We ran r²SCAN on ordered In0.8Al0.2P0.2As0.8 (space group Imm2, orthorhombic) (under uniaxial strain of +1% in the [100] direction) (remark: without LO-TO splitting) and found that its highest zone-center phonon frequency is 349 cm⁻¹.
When AlMg3Ba2 (space group R-3m, rhombohedral) is calculated with HISS (remark: without LO-TO splitting), the highest zone-center phonon frequency is 222 cm⁻¹.